Computed values

| Crystal | Symmetry | Case | measured | Functional | Remark | Highest zone-center phonon [cm⁻¹] |
|---|---|---|---|---|---|---|
| Pt5Ag3 | Cmmm, #65 | - | - | PBEsol | without LO-TO splitting | 206 |
| Ca2AuAg | P4/mmm | - | - | r²SCAN | without LO-TO splitting | 197 |
| Ti2Te | P63/mmc, #194 | - | - | r²SCAN | without LO-TO splitting | 321 |
| MnCo | Pmma, #51 | biaxially strained by +1% in the (001) plane | - | MEAM (force field) | without LO-TO splitting | 245 |
| MgScCuSn | F-43m, #216 | - | - | PET-OMAD-S (machine-learned potential) | without LO-TO splitting | 230 |
| Ta2WVC4 | Amm2 | - | - | PBEsol | without LO-TO splitting | 718 |
| TaZn5 | P-62m, #189 | - | - | PET-MAD-S 1.6 (machine-learned potential) | without LO-TO splitting | 253 |
| ordered AlP0.25As0.75 | P-4m2, #115 | biaxially strained by +3% in the (001) plane | - | r²SCAN | without LO-TO splitting | 415 |
| kesterite Ag2ZnSiS4 | - | uniaxial strain ∥ [110]: +0.8% | - | PET-OMat-S (machine-learned potential) | without LO-TO splitting | 471 |
| Rb3TaSeTe3 | R3m, #160 | - | - | PET-OMat-S (machine-learned potential) | without LO-TO splitting | 273 |
| NiAu2CuSn2 | Immm | at 16 GPa | - | PBEsol | without LO-TO splitting | 237 |
| Ag2MgSnS3Se | Cm, #8 | - | - | r²SCAN | without LO-TO splitting | 338 |
| Y2LiSn | P4/mmm, #123 | - | - | r²SCAN | without LO-TO splitting | 342 |
| cubic Laves phase TiCo2 | - | strained +1.8% in shear between [001] and [110] | - | HSE06 | without LO-TO splitting | 389 |
| AgCu2Al2 | P3m1, #156 | - | - | EAM (force field) | without LO-TO splitting | 295 |
| hexagonal gallium(II) sulfide | - | strained +2.4% in shear between [1-100] and [0001] | unstrained GaS (β, P63/mmc): highest zone-centre phonon = 357.6 cm⁻¹ (298 K, A1g mode, Raman) | HSE06+D3 | without LO-TO splitting | 369 |
| Sc3CoAl3Ge2 | P-62m | - | - | r²SCAN | without LO-TO splitting | 389 |
| In2Ga4P3Sb3 | P3m1 | - | - | r²SCAN | without LO-TO splitting | 354 |
| CuAlSnS4 | I-4, #82 | in the unit cell of CuAlSnSe4 | - | HSE06 | without LO-TO splitting | 383 |
| Ca3Sn | Pm-3m, #221 | - | - | PBEsol | without LO-TO splitting | 222 |
| ordered BeSn0.5Si0.5As2 | I-4, #82 | biaxially strained by -1.6% in the (110) plane | - | HISS | without LO-TO splitting | 591 |
| Ru2Al2Ge | P-3m1, #164 | - | - | HSE06 | without LO-TO splitting | 365 |
| InAl5P3Sb3 | P3m1, #156 | - | - | PBEsol | without LO-TO splitting | 428 |
| SrPb2Bi | P4/mmm, #123 | - | - | PBEsol | without LO-TO splitting | 126 |
| Zn3Sn2SiP6 | C2 | on the lattice of Zn3SiGe2P6 | - | PET-OMat-S (machine-learned potential) | without LO-TO splitting | 508 |
| BaPb3O4 | I4mm, #107 | uniaxial strain ∥ [100]: +0.75% | - | r²SCAN | without LO-TO splitting | 463 |
| SrHg3Ga | I4mm | - | - | MACE-MPA-0 (machine-learned potential) | without LO-TO splitting | 145 |
| ordered Na1.5Li0.5SrO2 | Cm, #8 | biaxially strained by +2% in the (100) plane | - | r²SCAN | without LO-TO splitting | 460 |
| InCu3S2 | C2/m, #12 | - | - | HSE06 | without LO-TO splitting | 318 |
| LaYFe2Ge2Si4 | Amm2, #38 | in the unit cell of LaYRu2Ge2Si4 | - | SevenNet-l3i5 (machine-learned potential) | without LO-TO splitting | 346 |
| RaCaSe2 | R-3m | - | - | PET-MAD-S 1.6 (machine-learned potential) | without LO-TO splitting | 216 |
| CuAl2PSe2 | I-4m2, #119 | - | - | PBEsol | without LO-TO splitting | 431 |